Simulation summary

* CsLiAg$_2$Te$_2$ (P$\bar{3}$m1, No. 164): MS-PBEl energy of formation -0.63 eV per atom
* RuAg$_3$ (P$\bar{6}$m2, No. 187): HSE (remark: doubtful: it includes the strain energy of another functional's geometry) energy of formation 0.31 eV per atom